Simulation summary

cubic Cs₂HgSe (space group Pm3̄m, no. 221); PBE; energy relative to the ordered Fm3̄m structure 57.76 meV per atom
tetragonal Cs₂AgYF₆ (space group P4/mmm, no. 123), P4/mmm ordering, 67% unlike pairs; PBE; energy relative to the ordered Fm3̄m structure 21.84 meV per atom
Sr2TiSnO6 (space group P4/mmm), P4/mmm order with 33% unlike pairs; rigid-ion Morse (force field); energy relative to the ordered Fm3̄m structure 8.387 meV per atom
tetragonal BaPbSn₂O₆ (space group P4/mmm, no. 123), P4/mmm ordering, 33% unlike pairs; SCAN (remark: doubtful: it includes the strain energy of another functional's geometry); energy relative to the ordered Fm3̄m structure 0.954 meV per atom
tetragonal Sr₂ZrTiO₆ (space group P4/mmm, no. 123), P4/mmm ordering, 67% unlike pairs; rigid-ion Morse (force field); energy relative to the ordered Fm3̄m structure 9.691 meV per atom
LiPdGa2 (space group P4/mmm), P4/mmm order with 33% unlike pairs; AM05 (remark: doubtful: it includes the strain energy of another functional's geometry); energy relative to the ordered Fm3̄m structure 64.32 meV per atom
tetragonal Ba₂YBiO₆ (space group P4/mmm, no. 123), P4/mmm ordering, 67% unlike pairs; LDA (remark: doubtful: it includes the strain energy of another functional's geometry); energy relative to the ordered Fm3̄m structure 46.15 meV per atom
tetragonal ScPb₂SbO₆ (space group P4/mmm, no. 123), P4/mmm ordering, 67% unlike pairs; SevenNet-l3i5 (machine-learned potential); energy relative to the ordered Fm3̄m structure 36.90 meV per atom
tetragonal Cs₂AuAsI₆ (space group P4/mmm, no. 123), P4/mmm ordering, 67% unlike pairs; PET-MAD-S 1.6 (machine-learned potential); energy relative to the ordered Fm3̄m structure 3.281 meV per atom
tetragonal BST50 (BaSrTi₂O₆) (space group P4/mmm, no. 123), P4/mmm ordering, 67% unlike pairs; PET-OMat-S (machine-learned potential); energy relative to the ordered Fm3̄m structure -2.616 meV per atom
Cs2ScAgCl6 (space group P4/mmm), P4/mmm order with 33% unlike pairs; HSE06 (remark: doubtful: it includes the strain energy of another functional's geometry); energy relative to the ordered Fm3̄m structure 73.11 meV per atom
BaPbNb2O6 (space group P4/mmm), P4/mmm order with 33% unlike pairs; PBE (remark: doubtful: it includes the strain energy of another functional's geometry); energy relative to the ordered Fm3̄m structure 2.966 meV per atom
BiInH6 (space group P4/mmm), P4/mmm order with 67% unlike pairs; MACE-MPA-0 (machine-learned potential); energy relative to the ordered Fm3̄m structure 12.44 meV per atom
tetragonal Sr₂FeOsO₆ (space group P4/mmm, no. 123), P4/mmm ordering, 33% unlike pairs; PET-OMat-S (machine-learned potential); energy relative to the ordered Fm3̄m structure 56.71 meV per atom
Sr2HfTiO6 (space group P4/mmm), P4/mmm order with 33% unlike pairs; PBEsol+U (remark: doubtful: it includes the strain energy of another functional's geometry); energy relative to the ordered Fm3̄m structure 13.71 meV per atom
tetragonal LiAg₂Al (space group P4/mmm, no. 123), P4/mmm ordering, 67% unlike pairs; PBEsol+D3(BJ) (remark: doubtful: it includes the strain energy of another functional's geometry); energy relative to the ordered Fm3̄m structure 15.31 meV per atom
tetragonal Cs₂NaBiI₆ (space group P4/mmm, no. 123), P4/mmm ordering, 67% unlike pairs; PBEsol+D3 (remark: doubtful: it includes the strain energy of another functional's geometry); energy relative to the ordered Fm3̄m structure 25.56 meV per atom
Cs2NaSbCl6 (space group P4/mmm), P4/mmm order with 33% unlike pairs; PBEsol; energy relative to the ordered Fm3̄m structure 54.20 meV per atom